First-principles data

VIr3 (Pm-3m), (111) face, d_slab = 11.0 Å; rev-vdW-DF2; DOS near EF (about ±0.2 eV): 0.845 states/eV per atom
Mg2CdO3 (P-3m1), (10-10) face, d_slab = 10.8 Å; PBE0; ionisation energy: 4.52 eV
Nowotny–Juza LiMgAs, (110) face, d_slab = 11.0 Å; HSE06@PBE; E_vac − E_CBM: 2.90 eV
Pt2GeSi, (100) surface slab, thickness ≈ 7 Å, indices referred to the ordered cell, Ta substituted for the outermost Ge; HSE03 (remark: doubtful: this k-mesh is coarse for a metal); electron work function: 4.42 eV
Mg2MnSe3 (C2/m), point defect Sb(Se) (site 2 of 2), 1 out of 18; DFT-PBEsol; ΔE_sub: 2.71 eV
AlInP2 (P-4m2); DFT (LDA); CBM effective mass: 0.34 m₀
HgMgTe2 (R3m), (11-20) face, d_slab = 9.2 Å; DFT (LDA); calculated VBM–CBM gap: 1.23 eV
Co2ZrSi2 (I4/mmm), (100) surface, 5.6 Å film; vdW-DF-cx; electron work function: 4.31 eV
IrCo3Si4 (R3), neutral Co-on-Ir antisite, 32-atom cell; DFT-r2SCAN; mean radial shift ⟨Δr⟩ of the defect's first neighbours (negative if inward): -0.057 Å; largest displacement of a host atom: 0.091 Å
cadmium(II) sulfide, (11-20) surface slab, approx. thickness 8 Å, Se instead of the outermost S; HSE06@PBE; ionisation energy: 6.60 eV
GaAl2As3 (Immm), point defect Si(Al), 25% Si substitution; DFT (LDA); DOS near EF (about ±0.4 eV): 0.395 states/eV per atom
rock-salt ScN (Fm-3m), (001) surface, 11.3 Å film; DFT-PBE; ionisation energy: 3.55 eV